We ran DFT (PBEsol) on Ca6Sn2O (Fm-3m) and found that its speed of sound (longitudinal, polycrystalline) is 5.134 km/s, its polycrystalline shear wave velocity is 3.253 km/s and its Debye temperature from elastic wave velocities is 361.1 K.